{"compound": "Fe₇P₄", "space_group": "P6̄m2, no. 187", "method": "DFT (r2SCAN)", "volume [Å³/atom]": 11.6}
{"compound": "MgFeVMo₃O₁₄", "space_group": "P2₁, no. 4", "method": "r2SCAN+U", "distance to the next valence band of its spin [eV]": 0.11}
{"compound": "Ti₂Pd", "space_group": "Cmcm, no. 63", "method": "DFT (r2SCAN)", "states at the Fermi level per eV per atom of its element (Ti 3d)": 0.97, "states at the Fermi level per eV per atom of its element (Pd 4d)": 0.18}
{"compound": "Ca₂AgGe₃", "space_group": "Fddd, no. 70", "method": "DFT (r2SCAN)", "plasma frequency [eV]": 1.42, "rms Fermi velocity [×10⁵ m/s]": 3.06, "resistivity times mean free path [×10⁻¹⁶ Ω m²]": 80.2, "lowest plasma frequency [eV]": 1.28, "highest plasma frequency [eV]": 1.52, "resistivity times mean free path along best axis [×10⁻¹⁶ Ω m²]": 74.1}
{"compound": "NaSbBr₄", "space_group": "C2, no. 5", "method": "r2SCAN+rVV10", "electron mass (along b) [m_e]": 0.32, "electron mass (at 4° from c) [m_e]": 2.2, "electron mass (at 4° from the normal to the bc plane) [m_e]": 26}
{"compound": "HfNi₄Zn", "space_group": "F4̄3m, no. 216", "method": "DFT (r2SCAN)", "permittivity at 633 nm (ε1)": -7.6, "permittivity at 633 nm (ε2)": 17}
{"compound": "TlNbO(P₂O₇)", "space_group": "P2₁/c, no. 14", "method": "DFT (r2SCAN)", "elastic constant (C44) [GPa]": 31.4, "elastic constant (C55) [GPa]": 23.1, "elastic constant (C66) [GPa]": 38.3, "elastic constant (C15) [GPa]": 2.6, "elastic constant (C25) [GPa]": 4.0, "elastic constant (C35) [GPa]": 0.8}
{"compound": "CuUBr₆", "space_group": "C2, no. 5", "method": "r2SCAN+U+rVV10", "energy above hull [meV/atom]": 0.0, "density [g/cm³]": 5.23, "formation energy with spin-orbit coupling [eV/atom]": -1.222}
{"compound": "Rb₆(AsF₆)F₆", "space_group": "R3̄, no. 148", "method": "DFT (r2SCAN)", "mean Bader charge (Rb) [e]": 0.91, "mean Bader charge (As) [e]": 3.27, "mean Bader charge (F) [e]": -0.73}
{"compound": "CsZnBP2O8", "space_group": "P-1", "method": "DFT (r2SCAN)", "hole mass (at 4° from [110]) [m_e]": 12, "hole mass (at 12° from [101]) [m_e]": 16, "hole mass (at 16° from [011]) [m_e]": 23}
{"compound": "NH₄RbSO₄", "space_group": "Pnma, no. 62", "method": "DFT (r2SCAN)", "electrons per atom (filled shells, S 3p)": 1.2, "band centre from the valence band top (filled shells, S 3p) [eV]": -5.49, "electrons per atom (filled shells, O 2p)": 4.9, "band centre from the valence band top (filled shells, O 2p) [eV]": -2.31}
{"compound": "La₆Co₁₃Pb", "space_group": "I4/mcm, no. 140", "method": "DFT (r2SCAN)", "states at the Fermi level [per eV per atom]": 0.63}
{"compound": "Y₃RhPt₂In₂Sn", "space_group": "Amm2, no. 38", "method": "DFT (r2SCAN)", "states at the Fermi level per eV per atom of its element (Sn 5p)": 0.46}
{"compound": "Cs₂AgPdF₆", "space_group": "Fm3̄m, no. 225", "method": "DFT (r2SCAN)", "permittivity at 633 nm (ε1)": 2.7, "permittivity at 633 nm (ε2)": 0.54}
{"compound": "Zr₄Co₃Ga₁₆", "space_group": "P4/mmm, no. 123", "method": "DFT (r2SCAN)", "mean interband ε2 from 800 to 2500 nm": 37}
{"compound": "MgRuF₆", "space_group": "P3̄1c, no. 163", "method": "DFT (r2SCAN)", "energy above hull [meV/atom]": 9, "cohesive energy [eV/atom]": 4.34, "density [g/cm³]": 4.10}
{"compound": "ZrRuAu₂", "space_group": "P4/mmm, no. 123", "method": "DFT (r2SCAN)", "quadrupole coupling size (Ru) [MHz]": 79.5, "highest NQR line (Ru) [MHz]": 23.8}
{"compound": "KMgZnCl₅", "space_group": "C2/c, no. 15", "method": "r2SCAN+rVV10", "mean Bader charge (K) [e]": 0.87, "mean Bader charge (Mg) [e]": 1.75, "mean Bader charge (Zn) [e]": 1.19, "mean Bader charge (Cl) [e]": -0.76}
{"compound": "Pt₈CuGa₂", "space_group": "C2/m, no. 12", "method": "DFT (r2SCAN)", "states at the Fermi level per eV per atom of its element (Pt 5d)": 0.85, "states at the Fermi level per eV per atom of its element (Cu 3d)": 0.20, "states at the Fermi level per eV per atom of its element (Ga 4s)": 0.045, "states at the Fermi level per eV per atom of its element (Ga 4p)": 0.18}
{"compound": "K4Y3BiO8", "space_group": "R-3m", "method": "DFT (r2SCAN)", "formation energy [eV/atom]": -2.61}
{"compound": "Y₃Ru₂Ge₇", "space_group": "Cmmm, no. 65", "method": "DFT (r2SCAN)", "resistivity times mean free path along worst axis [×10⁻¹⁶ Ω m²]": 50.3}
{"compound": "CaAlF5", "space_group": "P21/c", "method": "DFT (r2SCAN)", "r2SCAN gap without the coupling [eV]": 8.22}
{"compound": "Y₅ZnTe₄", "space_group": "I4/m, no. 87", "method": "r2SCAN+rVV10", "volume [Å³/atom]": 28.4}
{"compound": "AgTeCl", "space_group": "C2/m", "method": "r2SCAN+rVV10", "interband ε2 (3 eV)": 2.1, "interband ε2 (5 eV)": 3.1}
{"compound": "IrSbBr₆", "space_group": "C2, no. 5", "method": "r2SCAN+rVV10", "mean Bader charge (Ir) [e]": 0.70, "mean Bader charge (Sb) [e]": 1.40, "mean Bader charge (Br) [e]": -0.35}
{"compound": "Y₂NiPt₄Ga₃", "space_group": "P4̄m2, no. 115", "method": "DFT (r2SCAN)", "electrons per atom (filled shells, Ga 4s)": 1.2, "band centre from the Fermi level (filled shells, Ga 4s) [eV]": -7.26, "electrons per atom (filled shells, Ga 4p)": 2.3, "band centre from the Fermi level (filled shells, Ga 4p) [eV]": -3.70}
{"compound": "Ca₃Au₂Ga₇", "space_group": "R3̄m, no. 166", "method": "DFT (r2SCAN)", "states at the Fermi level [per eV per atom]": 0.35}
{"compound": "Ca₂MgAu₃Ge₄", "space_group": "P4̄m2, no. 115", "method": "DFT (r2SCAN)", "permittivity at 633 nm (ε1)": 1.2, "permittivity at 633 nm (ε2)": 14}
{"compound": "Ti₄ZnInO₂", "space_group": "P6̄m2, no. 187", "method": "DFT (r2SCAN)", "interband ε2 (0.5 eV)": 66, "interband ε2 (0.75 eV)": 51, "interband ε2 (1 eV)": 35, "interband ε2 (1.25 eV)": 32, "interband ε2 (1.5 eV)": 31, "interband ε2 (2 eV)": 22}
{"compound": "Ni₃Rh₂Pt₆", "space_group": "P1̄, no. 2", "method": "DFT (r2SCAN)", "states at Fermi level with spin-orbit coupling [per eV per atom]": 1.00, "cohesive energy with spin-orbit coupling [eV/atom]": 5.06}
{"compound": "CaNi₂In₃", "space_group": "Cmcm, no. 63", "method": "DFT (r2SCAN)", "resistivity times mean free path along worst axis [×10⁻¹⁶ Ω m²]": 27.6}
{"compound": "Ti3MnRh2Al3", "space_group": "P-62m", "method": "DFT (r2SCAN)", "bulk modulus [GPa]": 168}